crystal & symmetry & theory & computed energy band gap [eV] \\
\hline
TiNbRu$_{2}$As$_{2}$ & P$\bar{4}$m2 & PBEsol & 0.0 \\